| Formula | Symmetry | System | Theory | Remark | Result |
|---|---|---|---|---|---|
| 1T-PdSe2 | P-3m1 | Pt substituting for Pd, 1 in 9 | r2SCAN meta-GGA | - | DOS within ~0.4 eV of EF 0.354 states/eV per atom |
| Ba3Se2Po | P-3m1 | (10-10) surface, 16.4 Å film | GGA-PBEsol | - | surface energy per unit area 0.79 J/m² |
| MgCdSSe | P4/mmm, tetragonal | - | PET-OMAD-S (machine-learned potential) | - | modulus of rigidity (Hill average) 37.95 GPa; Young's modulus E in the Hill approximation 96.91 GPa; elastic tensor component C11 123.3 GPa; elastic tensor component C12 53.84 GPa; elastic tensor component C13 41.59 GPa; elastic tensor component C33 131.2 GPa |
| La₂RuAlO₆(112̄0) surface | R3̄, rhombohedral | thickness t = 5.5 Å | HSE06 hybrid DFT | - | ionization potential 5.65 eV |
| Ti2Te | I4/mmm | (110) surface, 12.3 Å film | r2SCAN meta-GGA | - | average nearest-neighbor distance 2.784 angstrom; slab thickness d between the centres of the outermost atoms 10.61 angstrom; minimum interatomic distance 2.710 angstrom |
| Mn₂Zn₅(100) surface | C2/c, monoclinic | thickness t = 11.7 Å | HSE06 hybrid DFT | not the ground state | DOS within ~0.2 eV of EF 0.341 states/eV per atom; degree of spin polarisation around EF -29.04 %; highest spin magnetic moment among all atomic sites 4.222 μB |
| MgZnSe₂(110) surface | I4̄2d, tetragonal | thickness t = 8.2 Å | DFT-LDA | - | ionization potential 6.19 eV |
| Ta₅Nb₂Ni₆(101̄1) surface | R3̄m, rhombohedral | thickness t = 12.5 Å | r2SCAN meta-GGA | - | surface energy per unit area 2.91 J/m² |
| Ru₄Ni(010) surface | Immm, orthorhombic | thickness t = 7.4 Å | GGA-PBEsol | - | DOS within ~0.2 eV of EF 1.371 states/eV per atom |
| antimony telluride (Sb₂Te₃) | - | Pb(Sb) center in a sheet, x_Pb = 25% | TASK | - | computed largest energy gap near the Fermi level 1.284 eV; computed HOMO-LUMO energy gap ΔEHL 0.000 eV |
| Cu3Au-type VPt₃ | - | Sr(V) center, 1 out of 8 | HSE06 hybrid DFT | doubtful | total spin moment ms of the cell 7.21 μB |
| CsPbTlBr₆ | P312, trigonal | - | GGA-PBEsol | - | modulus of rigidity (Hill average) 2.79 GPa; Young's modulus E in the Hill approximation 7.66 GPa; elastic tensor component C11 18.21 GPa; elastic tensor component C12 13.00 GPa; elastic tensor component C13 7.92 GPa |